- AlPbAgTe3 (Cm, No. 8), on the lattice of AgCdAlTe3: HSE avg. NN distance rNN 2.653 Å, mean distance d_avg of the 4 nearest atoms from the Pb site 3.058 Å
- Zn3CdMgS5 (R3m, No. 160), +2% uniaxial strain along [1-100], other dimensions held: GGA-PBEsol avg. NN distance rNN 2.362 Å, shortest S nearest-neighbour distance 2.320 Å, longest S bond length in the first coordination shell 2.523 Å
- β-SrBr2 (Fm-3m): r²SCAN avg. NN distance rNN 3.209 Å, lattice parameter a 7.410 Å, mean distance d_avg of the 8 nearest atoms from the Sr site 3.209 Å
- trigonal barium silicide (P-3m1, No. 164), +1.5% biaxial strain in the (0001) plane, other dimensions held: r²SCAN avg. NN distance rNN 2.763 Å, shortest Ba nearest-neighbour distance 3.336 Å, longest Ba bond length in the first coordination shell 3.336 Å
- dimercury difluoride (I4/mmm, No. 139), at 8 GPa: HSE06+D3 (remark: doubtful: two programs disagree under rVV10) avg. NN distance rNN 2.187 Å, shortest F nearest-neighbour distance 2.187 Å, longest F bond length in the first coordination shell 2.187 Å
- zincblende mercury(II) selenide, +2% biaxial strain in the (110) plane, other dimensions held: r²SCAN avg. NN distance rNN 2.711 Å, shortest Se nearest-neighbour distance 2.711 Å, longest Se bond length in the first coordination shell 2.716 Å
- Mo2AlRh (Cmmm), on the lattice of Mo2IrRh: r²SCAN avg. NN distance rNN 2.739 Å, mean distance d_avg of the 12 nearest atoms from the Al site 2.745 Å
- platinum monoboride (Pnma, No. 62), on the lattice of NiB: GGA-PBEsol avg. NN distance rNN 1.895 Å, mean distance d_avg of the 7 nearest atoms from the Pt site 2.151 Å
- Ba2ScBiO6 (R-3), +2% biaxial strain in the (0001) plane, other dimensions held: GGA-PBEsol avg. NN distance rNN 2.263 Å, shortest Bi nearest-neighbour distance 2.124 Å, longest Bi bond length in the first coordination shell 2.124 Å
- Li2BeCl4 (I-42m, No. 121), on the lattice of BeLi2Br4: r²SCAN avg. NN distance rNN 2.202 Å, average distance from the Cl site to the atoms in its nearest-neighbour shell 2.063 Å
- AgAu4Ni (P4/mmm, No. 123), +3% shear strain between [100] and [001]: r²SCAN avg. NN distance rNN 2.743 Å, shortest Ni nearest-neighbour distance 2.619 Å, longest Ni bond length in the first coordination shell 2.903 Å
- AgRb3I4 (Cmmm, No. 65), on the lattice of Rb3InI4: r²SCAN avg. NN distance rNN 3.335 Å, mean distance d_avg of the 6 nearest atoms from the Ag site 3.381 Å
- CsYHgF6 (P312), +2% uniaxial strain along [0001], other dimensions held: r²SCAN avg. NN distance rNN 2.298 Å, shortest Hg nearest-neighbour distance 2.319 Å, longest Hg bond length in the first coordination shell 2.319 Å
- Cu5ZrP (P4/mmm, No. 123), on the lattice of ZrIr5P: r²SCAN avg. NN distance rNN 2.523 Å, average distance from the Cu site to the atoms in its nearest-neighbour shell 2.643 Å
- Pb2PdLaSi (I4mm, No. 107), on the lattice of LaPdGe2Si: r²SCAN avg. NN distance rNN 2.552 Å, mean distance d_avg of the 4 nearest atoms from the Pb site 2.621 Å
- BiSc4Sb3Te4 (I4mm, No. 107), on the lattice of Sc4BiSb3Se4: r²SCAN avg. NN distance rNN 2.851 Å, mean distance d_avg of the 5 nearest atoms from the Te site 2.809 Å